First-principles data

Task: estimate the DFT-PBEsol result for a neutral interstitial B atom (Bᵢ) in CsCl-type MgRh (32-atom supercell, Mg-rich conditions) (remark: doubtful: it includes the strain energy of another functional's geometry).
Answer: formation energy -0.37 eV

Q: What does PBE+D3(BJ) give for a neutral Mo vacancy (VMo) in trigonal WMoS₂Se₂ (space group P3m1, No. 156) (24-atom cell, μ_i = μ_i(pure element))?
A: The formation energy is 5.83 eV.

Task: estimate the MACE-MPA-0+D3(BJ) (machine-learned potential) result for a neutral Se vacancy (next to 3 In) in InGa3Se2S2 (space group P3m1) (32-atom cell, from the pure elements).
Answer: formation energy 1.51 eV

Task: estimate the DFT-PBEsol result for a neutral Se vacancy in a sheet of NbSe2 (36-atom cell, Se-rich) (remark: doubtful: it includes the strain energy of another functional's geometry).
Answer: formation energy 2.00 eV

Q: What does DFT (LDA) give for a neutral Cl vacancy (VCl) in cubic Rb₂SbCl₆ (space group Fm3̄m, No. 225) (36-atom cell, μ_i = μ_i(pure element)) (remark: doubtful: it includes the strain energy of another functional's geometry)?
A: The formation energy is 1.29 eV.

Task: estimate the MACE-MPA-0 (machine-learned potential) result for a neutral Se vacancy (VSe) (site 1 of 3) in trigonal TaMoSSe₃ (space group P3m1, No. 156) (24-atom cell, μ_i = μ_i(pure element)) (remark: doubtful: it includes the strain energy of another functional's geometry).
Answer: formation energy 2.38 eV

Q: What does DFT-r2SCAN give for the neutral In self-interstitial (Inᵢ) in hexagonal EuIn₂As₂ (space group P6₃/mmc, No. 194) (30-atom cell, μ_i = μ_i(pure element)) (remark: doubtful: it includes the strain energy of another functional's geometry)?
A: The formation energy is 2.20 eV.

Q: What does DFT-r2SCAN give for a neutral interstitial Li atom (Liᵢ) in triclinic SiO₂ (space group P1, No. 1) (24-atom supercell, Si-rich conditions) (remark: doubtful: it includes the strain energy of another functional's geometry)?
A: The formation energy is 1.29 eV.

Task: estimate the DFT-PBE result for a neutral C vacancy (VC) in rock-salt HfC (space group Fm3̄m, No. 225) (32-atom supercell, Hf-rich conditions).
Answer: formation energy -0.67 eV

Task: estimate the DFT-PBEsol result for a neutral Ti-on-Ba antisite defect (TiBa) in tetragonal Ba₂TiNbO₆ (space group P4/mmm, No. 123) (30-atom cell, μ_i = μ_i(pure element)).
Answer: formation energy 4.01 eV

Q: What does DFT-PBE give for a neutral Zr vacancy (site 2 of 6) in YHfZr2 (space group P3m1) (48-atom cell, from the pure elements)?
A: The formation energy is 2.35 eV.

Q: What does PET-OMat-S (machine-learned potential) give for a neutral Pb vacancy (VPb) in rock-salt PbTe (space group Fm3̄m, No. 225) (32-atom supercell, Te-rich conditions)?
A: The formation energy is 0.88 eV.

Task: estimate the DFT-PBE result for a neutral Al vacancy in In3AlO6 (space group R3) (40-atom cell, from the pure elements).
Answer: formation energy 12.08 eV

Task: estimate the DFT-r2SCAN result for a neutral interstitial N atom (Nᵢ) in monoclinic Co₂GeSi (space group P2₁, No. 4) (32-atom cell, μ_i = μ_i(pure element)).
Answer: formation energy 2.35 eV

Q: What does rev-vdW-DF2 give for a neutral Pd vacancy (VPd) (next to 3 Ag, 3 Pd and 5 Sn) in trigonal Pd₂AgSn₂ (space group P3m1, No. 156) (30-atom cell, μ_i = μ_i(pure element)) (remark: doubtful: it includes the strain energy of another functional's geometry)?
A: The formation energy is -0.08 eV.

Q: What does SevenNet-l3i5 (machine-learned potential) give for a neutral Mg vacancy (VMg) in rhombohedral MgCaO₂ (space group R3̄m, No. 166) (28-atom cell, μ_i = μ_i(pure element))?
A: The formation energy is 7.58 eV.

Task: estimate the DFT-PBE result for a neutral O vacancy (site 6 of 6) in HfZr3O8 (space group Pmm2) (24-atom cell, from the pure elements) (remark: doubtful: it includes the strain energy of another functional's geometry).
Answer: formation energy 5.71 eV

Q: What does MS2 give for a neutral Si-on-Ge antisite in Ge3Si3N8 (space group P-6) (28-atom cell, from the pure elements) (remark: doubtful: it includes the strain energy of another functional's geometry)?
A: The formation energy is -2.69 eV.

Q: What does AM05 give for a neutral Ge vacancy (VGe) (site 4 of 5) in monoclinic SiGe₅N₈ (space group Pm, No. 6) (28-atom cell, μ_i = μ_i(pure element)) (remark: doubtful: it includes the strain energy of another functional's geometry)?
A: The formation energy is 9.46 eV.

Task: estimate the PET-OMat-S (machine-learned potential) result for a neutral Zr vacancy (VZr) in D023 ZrAl₃ (space group I4/mmm, No. 139) (32-atom supercell, Zr-rich conditions).
Answer: formation energy 2.51 eV

Task: estimate the PBE+D3(BJ) result for a neutral Ag vacancy (VAg) (site 2 of 2) in tetragonal Ag₂GaAlSe₄ (space group I4̄, No. 82) (32-atom cell, μ_i = μ_i(pure element)) (remark: doubtful: it includes the strain energy of another functional's geometry).
Answer: formation energy 0.40 eV

Q: What does DFT-r2SCAN give for the neutral Sn self-interstitial (Snᵢ) in rhombohedral Sn₂SO₃ (space group R3̄m, No. 166) (24-atom cell, μ_i = μ_i(pure element))?
A: The formation energy is 1.84 eV.

Task: estimate the DFT-PBE result for a neutral interstitial N atom (Nᵢ) in rock-salt TaC (32-atom supercell, Ta-rich conditions).
Answer: formation energy 4.07 eV

Q: What does rVV10 give for a neutral S vacancy (VS) (site 2 of 3) in trigonal W₄S₃Te₅ (space group P3m1, No. 156) (48-atom cell, μ_i = μ_i(pure element))?
A: The formation energy is 3.77 eV.

Task: estimate the DFT-PBEsol result for a neutral N vacancy (VN) (next to 3 Al and 1 Sc) in trigonal ScAlN₂ (space group P3m1, No. 156) (36-atom cell, μ_i = μ_i(pure element)).
Answer: formation energy 4.81 eV

Task: estimate the DFT-PBE result for a neutral Hf vacancy (VHf) in scheelite-type HfGeO₄ (24-atom cell, μ_i = μ_i(pure element)).
Answer: formation energy 15.27 eV

Q: What does DFT-PBEsol give for a neutral O interstitial in alpha-PbO2-type GeO2 (space group Pbcn) (24-atom cell, O-rich)?
A: The formation energy is 3.98 eV.

Task: estimate the DFT-r2SCAN result for a neutral N vacancy (next to 5 Hf and 1 Zr) in Hf3ZrN4 (space group P4/mmm) (32-atom cell, from the pure elements).
Answer: formation energy 3.57 eV

Q: What does PET-OMat-S (machine-learned potential) give for a neutral Rb vacancy in CsRbClI (space group P4mm) (32-atom cell, from the pure elements)?
A: The formation energy is 2.56 eV.

Q: What does DFT-PBEsol give for a neutral N vacancy (next to 4 In, 1 Sc and 1 Y) in YScInN3 (space group I4mm) (30-atom cell, from the pure elements)?
A: The formation energy is 1.78 eV.

Q: What does PBE+D3(BJ) give for a neutral In vacancy (VIn) (site 2 of 2) in ε-InSe (32-atom supercell, Se-rich conditions)?
A: The formation energy is 1.58 eV.

Q: What does DFT-r2SCAN give for a neutral Zn vacancy (VZn) in rhombohedral MgZnO₂ (space group R3̄m, No. 166) (52-atom cell, μ_i = μ_i(pure element)) (remark: doubtful)?
A: The formation energy is 5.58 eV.